When the (110) surface of Ti5Co3Al2 in P4/mmm (8.1 Å film) is calculated with BEEF-vdW, the net spin moment is 0.07 Bohr magnetons per atom.
When neutral V_Zn in Y3Zn2Ga in P4/mmm (supercell of 24 atoms) is calculated with r2SCAN+D3(BJ), the density of electronic states g(E) within roughly 0.4 eV on either side of the Fermi level is 0.739 states/eV per atom.
We ran MACE-MPA-0 (machine-learned potential) on Ti5O2 in C2/c (remark: without LO-TO splitting) and found that its highest-frequency Γ mode without LO–TO splitting is 360 1/cm.
When BaLa8Ir4 in C2/m is calculated with TM (remark: doubtful: it includes the strain energy of another functional's geometry), the formation enthalpy is -0.38 eV/atom.
When the (100) surface of RhCo5Ni2 in Pmmn (8.1 Å film) is calculated with PBEsol, the vacuum work function is 5.15 eV.
When neutral Ca_i in Ca4Cu in Pm-3m (Cu-rich limit, 40-atom supercell) is calculated with HSE06 (remark: doubtful: it includes the strain energy of another functional's geometry), the defect formation energy is 0.34 eV.
We ran PBEsol on Ce_V in tetragonal LaVO4 (sublattice concentration 1/6) (remark: doubtful) and found that its total magnetization of the cell is 0.778 μB and its largest atomic spin magnetic moment is 0.142 μB.
We ran N12 on Al substituting for Zn in Rh2Zn in I4/mmm (1 in 9) (remark: doubtful: it includes the strain energy of another functional's geometry) and found that its ΔE_sub is -1.11 eV.
When a two-dimensional (2D) nanosheet of Bi3InSb2Te9 in Cm (layer count 2) is calculated with rVV10, the cleavage energy is 0.45 J m-2.
We ran BEEF-vdW on the (010) surface of MgRuGa2 in P21/c (7.4 Å film) and found that its density of electronic states g(E) within roughly 0.2 eV on either side of the Fermi level is 0.499 states/eV per atom.
When TiIrPt2 in P4/mmm is calculated with PBEsol, the density of electronic states g(E) within roughly 0.4 eV on either side of the Fermi level is 0.503 states/eV per atom.
When Ni_Fe (site 4 of 5) in Fe5Co3B4 in Cm (sublattice concentration 1/15) is calculated with r2SCAN, the density of electronic states g(E) within roughly 0.4 eV on either side of the Fermi level is 0.499 states/eV per atom, the spin polarization ratio near the Fermi energy is -50.77 %, the total magnetization of the cell is 45.26 μB and the largest atomic spin magnetic moment is 2.657 μB.
We ran PBEsol on the (10-10) surface of Hf5In in P-62m (4.7 Å film) and found that its vacuum work function is 3.54 eV.
We ran r2SCAN on neutral Ta_Y (site 2 of 2) in Y3TaPt12 in P4/mmm (supercell of 32 atoms) and found that its density of electronic states g(E) within roughly 0.4 eV on either side of the Fermi level is 0.315 states/eV per atom.
When Pt5Zn in P4/mmm is calculated with PET-OMat-S (machine-learned potential), the elastic modulus C44 is 74.10 GPa, the Voigt-Reuss-Hill Poisson ratio ν_VRH is 0.382, the longitudinal acoustic velocity (polycrystalline average) is 3.940 km s⁻¹, the transverse sound velocity vt of the polycrystalline aggregate is 1.724 km s⁻¹ and the θD from the mean sound velocity is 233.6 K.
We ran r2SCAN on Sc4PdAu2Ga in R-3m and found that its lattice parameter along the a axis is 4.747 Å and its lattice parameter c is 23.22 Å.